First-principles data

MnTeO3 (Pnma) by r2SCAN+U => energy of formation -1.55 eV per atom
Gd3Ag4Cd2 (Amm2) by DFT (r2SCAN) => energy of formation -0.29 eV per atom
FeSbO4 (Cmmm) by hybrid DFT (HSE06) => energy of formation -1.55 eV per atom
Mg3Rh5B2 (P4/mbm) by DFT (r2SCAN) => energy of formation -0.60 eV per atom
Rb3GaF6 (Fm-3m) by r2SCAN+rVV10 => energy of formation -3.07 eV per atom
RbAsO2 (Pbcm) by r2SCAN+rVV10 => energy of formation -1.68 eV per atom
HfVSi (P4/nmm) by DFT (r2SCAN) => energy of formation -0.78 eV per atom
Al2VTe4 (P-3m1) by r2SCAN+rVV10 => energy of formation -0.56 eV per atom